Calculated properties

An O atom (bonded to 3 In at 2.04 to 2.11 Å) (the higher in coupling of 2 such) in a-In2O3 (defect-free, melt-quenched sample 5) was studied in DFT-r2SCAN (remark: such values missed their lab check; a learned potential made the glass), where its ¹⁷O quadrupole coupling constant (C_Q) equals 5.34 MHz and its quadrupole asymmetry parameter η equals 0.33.

Within HSE06 on r2SCAN geometries, an O atom (bonded to 3 In and 1 Ga; 3.95 Å from the defect) at interstitial H (charge +1; as a hydroxyl; nearest metals In at 2.7 Å, In at 2.7 Å, In at 2.8 Å, In at 2.9 Å and In at 3.0 Å) in amorphous In-Ga oxide (In:Ga = 3:1) (remark: such values missed their lab check; a learned potential made the glass; includes a lasting rearrangement of the glass) is found to have a ¹⁷O quadrupole coupling constant (C_Q) of -0.89 MHz.

An O atom (bonded to 3 In and 1 Zn; 3.63 Å from the defect) at an O vacancy (charge +2; the missing O was bonded to 3 In and 1 Zn; nearest metals In at 2.0 Å, Zn at 2.2 Å, In at 2.4 Å, In at 2.5 Å and In at 3.5 Å) in non-crystalline In-Zn oxide of metal composition In:Zn = 1:1 was studied in HSE06 on r2SCAN geometries (remark: such values missed their lab check; a learned potential made the glass), where its ¹⁷O quadrupole coupling constant (C_Q) equals -1.43 MHz.

Within DFT-r2SCAN, an O atom (bonded to 3 Ga; 3.60 Å from the defect) at an O vacancy holding two H (charge 0; as two H on metals; the missing O was bonded to 1 In and 2 Ga; nearest metals Ga at 2.0 Å, In at 2.0 Å, Ga at 2.4 Å, Ga at 3.0 Å and Ga at 3.2 Å) in non-crystalline In-Ga oxide of metal composition In:Ga = 1:5 (remark: such values missed their lab check; a learned potential made the glass) is found to have a ¹⁷O quadrupole coupling constant (C_Q) of 5.55 MHz and a quadrupole asymmetry parameter η of 0.65.

Within HSE06 on r2SCAN geometries, an O atom (bonded to 4 In; 2.68 Å from the defect) at interstitial H (charge -1; as H on metal; nearest metals In at 1.7 Å, In at 2.0 Å, In at 3.1 Å, In at 3.5 Å and Ga at 3.7 Å) in amorphous In-Ga-Zn-O (In:Ga:Zn = 10:1:1) (remark: such values missed their lab check; a learned potential made the glass; usually not the lowest form at this charge) is found to have a ¹⁷O quadrupole coupling constant (C_Q) of 2.04 MHz.

An O atom (bonded to 1 In and 2 Zn; 3.78 Å from the defect) at an O vacancy with one H 3.5 Å away (charge -1; as H on metal; the missing O was bonded to 2 In and 1 Zn; the metals nearest to the vacant site are In at 1.6 Å, Zn at 1.7 Å, Zn at 1.8 Å, In at 3.6 Å and Zn at 4.0 Å) in amorphous In-Ga-Zn-O (In:Ga:Zn = 2:1:2) was studied in HSE06 on r2SCAN geometries (remark: such values missed their lab check; a learned potential made the glass; metals trap two of the electrons, and in HSE06 such forms are almost never as stable as charge +1), where its ¹⁷O quadrupole coupling constant (C_Q) equals 5.08 MHz.

Within HSE06 on r2SCAN geometries, an O atom (bonded to 4 Zn at 1.94 to 2.06 Å) in amorphous In-Ga-Zn-O (In:Ga:Zn = 1:1:2) (defect-free, melt-quenched sample 7) (remark: such values missed their lab check; a learned potential made the glass) is found to have a ¹⁷O quadrupole coupling constant (C_Q) of 2.98 MHz.

An O atom (bonded to 1 In, 1 Ga and 1 Zn at 1.87 to 2.07 Å) in amorphous In-Ga-Zn oxide (In:Ga:Zn = 1:4:1) (defect-free, quenched sample 6) was studied in HSE06 on r2SCAN geometries (remark: such values missed their lab check; a learned potential made the glass), where its ¹⁷O quadrupole coupling constant (C_Q) equals 3.74 MHz.